First-principles data

With r2SCAN on HSE06 geometries, we obtain for an As_N-v_Ga pair in wurtzite GaN (No. 186) (charge -2, spin 1/2, about Cs symmetry, nucleus: Ga with 4 N at 1.87 to 1.98 Å, 3.09 Å from the atom with the most spin, mean of 3 alike) (remark: the isotropic part lacks core polarization; in a test radical the isotropic part was over 25% off the all-electron value) an isotropic ⁶⁹Ga hyperfine coupling a of -21.0 MHz and an axial ⁶⁹Ga hyperfine coupling b (A∥ = a + 2b) of 0.54 MHz.